Compound  Symmetry  Theory  Calculated band gap [eV]  observed
tetragonal Cs4Ca3F10  I4/mmm, #139  DD-r2SCANH with spin-orbit coupling  11.43  -
tetragonal TlY4In3(AsO4)8  I-42m, #121  B3LYP  4.01  -
K4Hf5O12  P-3m1  DD-RSH-CAM with spin-orbit coupling  6.08  -
tetragonal ordered CdTe0.2S0.8  I-4m2, #119  HSE06  1.32  CdTe0.2S0.8 (alloy): optical gap 2.0 eV (film, direct allowed transition, Tauc plot)